Computed values

DFT-r2SCAN predicts that Pt3ScB (P4/nmm) has a crystallographic density Dx of 14.19 g cm⁻³, a cohesive energy per atom of 6.30 eV/atom and a total density of states (TDOS) at EF of 0.244 per eV per atom.
DFT-r2SCAN gives Mg6YbDy (P4/mmm) a crystallographic density Dx of 4.07 g cm⁻³, an energy relative to the most stable decomposition products of 8 meV per atom and a total density of states (TDOS) at EF of 0.48 per eV per atom.
r²SCAN+rVV10 predicts that KRb2Te3 (Pbam) has a crystallographic density Dx of 4.35 g cm⁻³, an energy relative to the most stable decomposition products of 31 meV per atom and a cohesive energy per atom of 2.68 eV/atom.
DFT-r2SCAN predicts that TaSnBa2O6 (Fm-3m) has a crystallographic density Dx of 7.44 g cm⁻³, an energy relative to the most stable decomposition products of 137 meV per atom and a cohesive energy per atom of 6.01 eV/atom.
DFT-r2SCAN gives Tl2Sb2O9P2 (C2/c) a crystallographic density Dx of 5.09 g cm⁻³ and a cohesive energy per atom of 4.58 eV/atom.
DFT-r2SCAN gives TaKO2F (P3121) a crystallographic density Dx of 6.68 g cm⁻³, an energy relative to the most stable decomposition products of 148 meV per atom, a cohesive energy per atom of 5.87 eV/atom and a total density of states (TDOS) at EF of 0.31 per eV per atom.
DFT-PBEsol predicts that RbCrN2 (Fd-3m) has a crystallographic density Dx of 4.22 g cm⁻³, an energy relative to the most stable decomposition products of -122 meV per atom and a total density of states (TDOS) at EF of 0.41 per eV per atom.
DFT-r2SCAN predicts that Cu2SrAs2 (I4/mmm) has a crystallographic density Dx of 6.38 g cm⁻³, a cohesive energy per atom of 3.66 eV/atom and a total density of states (TDOS) at EF of 0.349 per eV per atom.
DFT-r2SCAN predicts that OsW (P-6m2) has a crystallographic density Dx of 20.78 g cm⁻³, a cohesive energy per atom of 7.91 eV/atom and a total density of states (TDOS) at EF of 0.702 per eV per atom.
r²SCAN+rVV10 gives InSb4Te7 (P-3m1) a crystallographic density Dx of 6.43 g cm⁻³, an energy relative to the most stable decomposition products of 19 meV per atom, a cohesive energy per atom of 2.78 eV/atom and a total density of states (TDOS) at EF of 0.26 per eV per atom.
r²SCAN+rVV10 predicts that CdP2 (cadmium diphosphide) (Cmc21) has a crystallographic density Dx of 4.40 g cm⁻³, an energy relative to the most stable decomposition products of 106 meV per atom and a cohesive energy per atom of 2.89 eV/atom. As measured, CdP2 (α, Pna21) has a density of 4.19 g/cm³ (single crystal, directly measured density).
DFT-r2SCAN gives InS (indium(II) sulfide) (Pnnm) a crystallographic density Dx of 4.91 g cm⁻³, an energy relative to the most stable decomposition products of -37 meV per atom and a cohesive energy per atom of 3.38 eV/atom. When it is measured, the density is 5.2 g/cm³ (orthorhombic, 298 K).
r²SCAN+rVV10 predicts that MgZnGe2As4 (P2221) has a crystallographic density Dx of 4.63 g cm⁻³, an energy relative to the most stable decomposition products of 343 meV per atom, a cohesive energy per atom of 2.93 eV/atom and a total density of states (TDOS) at EF of 0.14 per eV per atom.
r²SCAN+U gives NiMg4O5 (C2/m) a crystallographic density Dx of 4.23 g cm⁻³ and an energy relative to the most stable decomposition products of 6 meV per atom.
r²SCAN+rVV10 predicts that Nb3As2Te2 (P-3m1) has a crystallographic density Dx of 7.52 g cm⁻³, an energy relative to the most stable decomposition products of 52 meV per atom, a cohesive energy per atom of 5.12 eV/atom and a total density of states (TDOS) at EF of 0.54 per eV per atom.
DFT-r2SCAN predicts that AlGaSb2 (P-4m2) has a crystallographic density Dx of 4.84 g cm⁻³, an energy relative to the most stable decomposition products of 3 meV per atom and a cohesive energy per atom of 3.12 eV/atom.
DFT-r2SCAN gives Mg2Tm5S8 (I4/mmm) a crystallographic density Dx of 6.17 g cm⁻³, an energy relative to the most stable decomposition products of 64 meV per atom and a total density of states (TDOS) at EF of 0.23 per eV per atom.
DFT-r2SCAN gives HfO (hafnium(II) oxide) (P-62m) a crystallographic density Dx of 12.98 g cm⁻³, an energy relative to the most stable decomposition products of 80 meV per atom and a cohesive energy per atom of 7.39 eV/atom.
DFT-r2SCAN gives Ce3N4 (I-43d) (no spin) a crystallographic density Dx of 7.77 g cm⁻³ and a cohesive energy per atom of 5.94 eV/atom.
DFT-r2SCAN gives Ca2Se7O16 (P1) a crystallographic density Dx of 3.54 g cm⁻³, an energy relative to the most stable decomposition products of 47 meV per atom and a cohesive energy per atom of 3.90 eV/atom.
DFT-r2SCAN gives ReTi4N2 (I4/mmm) a crystallographic density Dx of 7.81 g cm⁻³, an energy relative to the most stable decomposition products of 1 meV per atom, a cohesive energy per atom of 6.43 eV/atom and a total density of states (TDOS) at EF of 0.38 per eV per atom.
DFT-r2SCAN gives D022 Ni3Ta a crystallographic density Dx of 12.35 g cm⁻³, an energy relative to the most stable decomposition products of -73 meV per atom, a cohesive energy per atom of 5.82 eV/atom and a total density of states (TDOS) at EF of 0.36 per eV per atom.
DFT-r2SCAN predicts that CaTe (calcium monotelluride) (P63/mmc) has a crystallographic density Dx of 3.49 g cm⁻³, an energy relative to the most stable decomposition products of 142 meV per atom and a cohesive energy per atom of 3.96 eV/atom. When CaTe (B1, Fm-3m) is measured, the density is 4.33 g/cm³. When CaTe (Fm-3m) is measured, the cohesive energy is 662 kJ/mol (heats of formation).
r²SCAN+rVV10 gives Al3Se4 (R-3m) a crystallographic density Dx of 4.46 g cm⁻³, an energy relative to the most stable decomposition products of 122 meV per atom, a cohesive energy per atom of 3.98 eV/atom and a total density of states (TDOS) at EF of 0.16 per eV per atom.